DFT results

Calculations on vanadium replacing nickel in NiSi (space group Pnma, orthorhombic) with RPBE (remark: not checked against measurements) yield a formation energy relative to that of V's most stable site (extreme Ni-rich limit, where a native defect costs no energy) of 0.65 eV, a formation energy relative to that of V's most stable site (extreme Si-rich limit, where a native defect costs no energy) of 0.00 eV and a formation energy relative to that of V's most stable site (chemical potentials midway between their two extremes) of 0.00 eV.